Formula & Space group & Case & Functional & Remark & Result & lab value \\
\hline
IrPTe & Pbca, orthorhombic & N_P, 1 in 8 & r²SCAN0 & - & calculated maximum bandgap in the neighbourhood of the Fermi energy 2.168 eV; calculated E_LUMO − E_HOMO 2.168 eV & - \\
InAl2NP2 & Imm2, orthorhombic & V_In^0, 30-atom cell & HISS & - & calculated maximum bandgap in the neighbourhood of the Fermi energy 1.135 eV; calculated E_LUMO − E_HOMO 0.895 eV; net spin magnetisation per cell 1 μB; largest local spin magnetic moment μ_spin 0.392 μB & - \\
Cd3ZnS4 & P-4m2 & - & HSE12 & - & calculated maximum bandgap in the neighbourhood of the Fermi energy 2.614 eV; calculated E_LUMO − E_HOMO 2.614 eV & - \\
Mg3N2 & Ia-3 & Fe substituting for Mg, 1 in 24 & HSE06 & - & calculated maximum bandgap in the neighbourhood of the Fermi energy 1.733 eV; calculated E_LUMO − E_HOMO 1.733 eV; net spin magnetisation per cell 4 μB; largest local spin magnetic moment μ_spin 3.323 μB & undoped Mg3N2 (anti-bixbyite, Ia-3): band gap 2.8 eV \\
RbZnInAs2 & C2/m, monoclinic & - & DD-r²SCANH & - & calculated maximum bandgap in the neighbourhood of the Fermi energy 1.308 eV; calculated E_LUMO − E_HOMO 1.308 eV & - \\
defect chalcopyrite HgAl2S4 & - & - & GAM & - & calculated maximum bandgap in the neighbourhood of the Fermi energy 2.451 eV; calculated E_LUMO − E_HOMO 2.451 eV & - \\
chalcopyrite ZnSiP2 & I-42d & Pt substituting for Zn, 1 in 8 & r2SCAN & doubtful & calculated maximum bandgap in the neighbourhood of the Fermi energy 1.017 eV & undoped ZnSiP2 (chalcopyrite, I-42d): band gap 2.07 eV (pseudodirect) \\
KBa4Bi3O & I4/mcm, tetragonal & V_O^0, 36-atom cell & HSE06 & - & calculated maximum bandgap in the neighbourhood of the Fermi energy 0.950 eV; net spin magnetisation per cell 0.000 μB; largest local spin magnetic moment μ_spin 0.000 μB & - \\
HfPt2O6 & P-31m, trigonal & Hf_i^0, 27-atom cell & r²SCANh & doubtful & calculated maximum bandgap in the neighbourhood of the Fermi energy 0.812 eV & - \\
Cs2TeO2F4 & C2/m, monoclinic & V_Cs^0, 36-atom cell & HSE06 & - & calculated maximum bandgap in the neighbourhood of the Fermi energy 4.668 eV; calculated E_LUMO − E_HOMO 0.105 eV; net spin magnetisation per cell 1 μB; largest local spin magnetic moment μ_spin 0.303 μB & - \\
RbMg4Sb3 & P4/mmm, tetragonal & V_Sb^0 (4-fold site), 32-atom cell & HSE06 & doubtful & calculated maximum bandgap in the neighbourhood of the Fermi energy 0.809 eV; net spin magnetisation per cell 1 μB & - \\
AcZn2VN4 & I-42m, tetragonal & Zn_N^0, 32-atom cell & r²SCAN+rVV10 & - & calculated maximum bandgap in the neighbourhood of the Fermi energy 0.737 eV; calculated E_LUMO − E_HOMO 0.246 eV & - \\
Ca3Lu4O9 & R3, rhombohedral & S_O (site 3 of 3), 11.1% S & HSE06 & - & calculated maximum bandgap in the neighbourhood of the Fermi energy 4.779 eV; calculated E_LUMO − E_HOMO 4.779 eV & - \\
monoclinic WO3 & P21/c & As substituting for W (site 2 of 2), 1 in 8 & DD-r²SCANH & - & calculated maximum bandgap in the neighbourhood of the Fermi energy 2.478 eV; calculated E_LUMO − E_HOMO 0.000 eV & WO3 (P21/c): band gap 2.8 eV (n-type) \\
alpha-V2O5 & Pmmn & P substituting for V, 1 in 8 & HSE06 & - & calculated maximum bandgap in the neighbourhood of the Fermi energy 3.079 eV; calculated E_LUMO − E_HOMO 3.079 eV & undoped V2O5 (Pmmn): band gap 2.3 eV \\
In6GaN7 & R-3, rhombohedral & - & r2SCAN & - & calculated maximum bandgap in the neighbourhood of the Fermi energy 0.557 eV; calculated E_LUMO − E_HOMO 0.557 eV & - \\